Fe₃Pd₃Pt₂Ni₂ (Pm), +3.6% shear strain between [100] and [010] by EAM (force field) => strain energy per atom 4.001 meV atom⁻¹, shearing stress 2.768 GPa
LiNbO3-type zinc metatitanate, +1.5% shear strain between [0001] and [1-100] by MACE-MPA-0 (machine-learned potential) => strain energy per atom 0.402 meV atom⁻¹, shearing stress 0.799 GPa
In2Al4As3P3 (P3m1), +1.5% biaxial strain in the (0001) plane, other dimensions held by PET-OMAD-S (machine-learned potential) => strain energy per atom 5.251 meV atom⁻¹, average in-plane normal stress (+ tensile, − compressive) 2.335 GPa
Cu2CdSnTe4 (I-42m), +3% uniaxial strain along [100], other dimensions held by SOGGA => strain energy per atom 5.267 meV atom⁻¹, uniaxial normal stress (compression negative) 1.976 GPa
Mg₃Y₄Ga (P4/mmm), +4.5% biaxial strain in the (001) plane by PET-OMat-S (machine-learned potential) => strain energy per atom 16.88 meV atom⁻¹, average in-plane normal stress (+ tensile, − compressive) 2.415 GPa
BaBi₂HfO₆ (R3), +0.75% shear strain between [0001] and [1-100] by PET-MAD-S 1.6 (machine-learned potential) => strain energy per atom 0.038 meV atom⁻¹, shearing stress 0.101 GPa
Mg₂SnS₄ (I4̄2m), +1.2% biaxial strain in the (100) plane by SevenNet-0 (machine-learned potential) => strain energy per atom 0.923 meV atom⁻¹, average in-plane normal stress (+ tensile, − compressive) 0.473 GPa
Co₇Al (Fm3̄m), +1.6% biaxial strain in the (001) plane, other dimensions held by EAM (force field) => strain energy per atom 5.699 meV atom⁻¹, average in-plane normal stress (+ tensile, − compressive) 4.705 GPa
PbGeSi₄N₈ (I4̄), +4.5% shear strain between [100] and [001] by GGA-PBEsol => strain energy per atom 9.689 meV atom⁻¹, shearing stress 6.317 GPa
Ir2SnPb7 (Cm), +1% biaxial strain in the (001) plane by PET-OMat-S (machine-learned potential) => strain energy per atom 1.510 meV atom⁻¹, average in-plane normal stress (+ tensile, − compressive) 0.860 GPa
TiBrI2 (Ama2), +3% uniaxial strain along [010] by rVV10 (remark: doubtful) => strain energy per atom 2.080 meV atom⁻¹, uniaxial normal stress (compression negative) 0.618 GPa
Ge₆Se₅Te (C2/m), -1.5% uniaxial strain along [100] by PET-MAD-S 1.6 (machine-learned potential) => strain energy per atom 0.936 meV atom⁻¹, uniaxial normal stress (compression negative) -0.835 GPa
V₄Pd₄AgAu₃ (C2), -0.5% biaxial strain in the (001) plane by r²SCAN (remark: doubtful) => strain energy per atom 0.325 meV atom⁻¹, average in-plane normal stress (+ tensile, − compressive) -0.634 GPa
Ti₃Ru₂Cu (P4/mmm), +1.6% uniaxial strain along [001] by PET-MAD-S 1.6 (machine-learned potential) => strain energy per atom 1.481 meV atom⁻¹, uniaxial normal stress (compression negative) 2.066 GPa
PdPt5 (C2/m), -0.75% uniaxial strain along [010] by EAM (force field) => strain energy per atom 0.542 meV atom⁻¹, uniaxial normal stress (compression negative) -1.528 GPa
Ru₄NiAl₅ (C2/m), +3% uniaxial strain along [010], other dimensions held by PET-MAD-S 1.6 (machine-learned potential) => strain energy per atom 12.25 meV atom⁻¹, uniaxial normal stress (compression negative) 9.823 GPa
delta-Al3Ni2 (P-3m1), +4.5% shear strain between [1-100] and [11-20] by MACE-MPA-0 (machine-learned potential) => strain energy per atom 7.016 meV atom⁻¹, shearing stress 3.591 GPa
Pb₆CdS₇ (I4/mmm), -1% biaxial strain in the (001) plane by GGA-PBEsol => strain energy per atom 2.582 meV atom⁻¹, average in-plane normal stress (+ tensile, − compressive) -1.603 GPa
Sc₃Se₂S₂ (C2/m), +1% uniaxial strain along [010] by PET-OMat-S (machine-learned potential) => strain energy per atom 0.596 meV atom⁻¹, uniaxial normal stress (compression negative) 0.869 GPa
BaTi₂AlO₆ (Cm), +2% uniaxial strain along [001], other dimensions held by r²SCAN (remark: doubtful) => strain energy per atom 4.668 meV atom⁻¹
Cd₂HfTiO₆ (R3), +3% uniaxial strain along [0001] by r²SCAN => strain energy per atom 5.153 meV atom⁻¹, uniaxial normal stress (compression negative) 4.680 GPa
chalcopyrite zinc germanium arsenide, +2.4% uniaxial strain along [100], other dimensions held by MACE-MPA-0 (machine-learned potential) => strain energy per atom 3.627 meV atom⁻¹, uniaxial normal stress (compression negative) 2.023 GPa
TiPt₈ (I4/mmm), -1% uniaxial strain along [110] by GFN1-xTB (tight binding) => strain energy per atom 0.356 meV atom⁻¹, uniaxial normal stress (compression negative) -0.715 GPa
hexagonal lanthana (P3̄m1), +3% shear strain between [1-100] and [0001] by GGA-PBEsol => strain energy per atom 2.922 meV atom⁻¹, shearing stress 1.961 GPa
NbMoPt6 (P4/mmm), -1.5% biaxial strain in the (001) plane by PET-OMat-S (machine-learned potential) => strain energy per atom 7.470 meV atom⁻¹, average in-plane normal stress (+ tensile, − compressive) -5.250 GPa
davemaoite (calcium metasilicate) (Pm3̄m), -2.25% biaxial strain in the (001) plane, other dimensions held by SevenNet-0 (machine-learned potential) => strain energy per atom 12.38 meV atom⁻¹, average in-plane normal stress (+ tensile, − compressive) -9.727 GPa
YNbSe₄ (C2/c), +1.5% biaxial strain in the (100) plane by MACE-MPA-0 (machine-learned potential) => strain energy per atom 2.312 meV atom⁻¹, average in-plane normal stress (+ tensile, − compressive) 0.987 GPa
RbCl₂ (I4/mmm), +3% biaxial strain in the (110) plane by GGA-PBEsol => strain energy per atom 4.444 meV atom⁻¹, average in-plane normal stress (+ tensile, − compressive) 0.643 GPa
alpha-Ga₄GeO₈, +1.5% uniaxial strain along [010] by r²SCAN => strain energy per atom 2.179 meV atom⁻¹, uniaxial normal stress (compression negative) 4.395 GPa
Hg5ZnS2Te4 (P3m1), -1% uniaxial strain along [1-100] by r²SCAN => strain energy per atom 0.326 meV atom⁻¹, uniaxial normal stress (compression negative) -0.361 GPa
TaVSi₆C₈ (Pm), +3% uniaxial strain along [100], other dimensions held by MACE-MPA-0 (machine-learned potential) => strain energy per atom 11.02 meV atom⁻¹, uniaxial normal stress (compression negative) 10.31 GPa
Ge₃Si (P2₁/m), -1% biaxial strain in the (001) plane by DFT-LDA => strain energy per atom 2.623 meV atom⁻¹, average in-plane normal stress (+ tensile, − compressive) -1.960 GPa